ωB97M-V//ωB97X-D3(BJ) gives the gas-phase reaction SnHCl2⁺ → SnHCl⁺ (rearranged) + Cl (remark: not checked against measurements) a dissociation energy D_0 of 2.73 eV.

ωB97M-V//ωB97X-D3(BJ) predicts that the reaction GeCl3(O2CH)⁺(g) → GeCl2(O2CH)⁺(g) + Cl(g) (remark: not checked against measurements) has a dissociation energy D_0 of 0.90 eV.

ωB97M-V//ωB97X-D3(BJ) predicts that BH(PH3)⁻(g) → B(PH3)(g) + H⁻(g) (remark: not checked against measurements; a ground state's spin is unsure) has a dissociation energy D_0 of 3.52 eV.

ωB97M-V//ωB97X-D3(BJ) gives the gas-phase dissociation Ru(EtCp)(CO)⁻ → Ru(CO)⁻ + EtCp (remark: not checked against measurements) a dissociation energy D_0 of 3.73 eV.

ωB97M-V//ωB97X-D3(BJ) predicts that CuF(NH2)⁻(g) → Cu(NH2)(g) + F⁻(g) (remark: not checked against measurements; the double hybrid and the other functionals disagree) has a dissociation energy D_0 of 3.25 eV.

ωB97M-V//ωB97X-D3(BJ) predicts that the gas-phase dissociation GeHEt2⁻ → GeHEt⁻ + C2H5 (remark: not checked against measurements) has a dissociation energy D_0 of 2.49 eV.

ωB97M-V//ωB97X-D3(BJ) predicts that the gas-phase dissociation Zr(iPr)(OMe)3⁺ → Zr(OMe)3 + iPr⁺ (remark: not checked against measurements) has a dissociation energy D_0 of 2.79 eV.

ωB97M-V//ωB97X-D3(BJ) predicts that the gas-phase dissociation ZrMeCl2⁺ → ZrMeCl⁺ + Cl (remark: not checked against measurements) has a dissociation energy D_0 of 4.71 eV.

ωB97M-V//ωB97X-D3(BJ) gives the gas-phase dissociation BrCN⁻ → CN + Br⁻ (parent molecule: cyanogen bromide) (remark: not checked against measurements) a dissociation energy D_0 of 2.09 eV.

ωB97M-V//ωB97X-D3(BJ) gives cleavage of the free In(OAc) cation into In⁺ and a neutral OAc fragment (remark: not checked against measurements) a dissociation energy D_0 of 1.39 eV.

ωB97M-V//ωB97X-D3(BJ) predicts that the gas-phase dissociation WOCl4(NCMe)⁻ (in loosely held pieces) → WCl4(NCMe)⁻ + O (NCMe: acetonitrile) (remark: not checked against measurements) has a dissociation energy D_0 of 7.20 eV.

ωB97M-V//ωB97X-D3(BJ) gives the gas-phase dissociation MoCl4(PMe3)⁻ → MoCl3(PMe3) + Cl⁻ (remark: not checked against measurements; a ground state's spin is unsure) a dissociation energy D_0 of 2.53 eV.